LaLuAl2O6 (space group R32) (+3% isotropic strain within the (0001) plane) was studied in GGA-PBE, where its directionally averaged hole effective mass (harmonic mean) equals 0.913 m0 and its mean in-plane stress σ∥ (positive = tensile) equals 12.31 GPa.